First-principles data

PBEsol run on FeMn2SSe2 in P3m1, neutral manganese on the sulfur site, supercell of 24 atoms finished: DOS within ~0.4 eV of EF = 0.819 states/eV per atom, spin polarization near the Fermi level = -19.08 %, net spin magnetisation per cell = 41.53 Bohr magnetons, max. atomic spin moment ms = 3.812 Bohr magnetons
PBE run on wurtzite indium nitride in P63mc, (11-20) facet, 5.4 Å thick film finished: ionisation energy = 5.18 eV
PBEsol run on NiCoRu in P21/m finished: lattice parameter along the a axis = 4.346 angstrom, b-axis lattice constant = 2.556 angstrom, cell length c = 6.172 angstrom, D_calc = 10.60 g cm⁻³, avg. NN distance rNN = 2.482 angstrom, ∠(a, c) of the conventional cell = 90.24 °
MACE-MPA-0 (machine-learned potential) run on TiSiC2 in P63mc, phosphorus dopant on a carbon site (next to 1 Si and 3 Ti), substitution level 1/16 finished: substitution energy E_sub = 0.69 eV
PBE run on B2 nickel monoaluminide, zinc dopant on a nickel site, substitution level 1/16 finished: lattice parameter along the a axis = 2.905 angstrom, average nearest-neighbor distance at the 8-coordinate dopant site = 2.587 angstrom, relative change in mean atomic volume = 1.295 %
LDA run on Zn2CdSSe2 in Cm finished: theoretical minimum vertical band gap = 0.733 eV
PBE run on Ta3GeSi5 in C2, neutral tantalum vacancy (10-fold site), supercell of 27 atoms finished: DOS within ~0.4 eV of EF = 0.304 states/eV per atom
PBEsol run on wurtzite CdTe in P63mc, (11-20) surface, 7.0 Å film (remark: doubtful: it includes the strain energy of another functional's geometry) finished: surface formation energy = 0.26 J m⁻²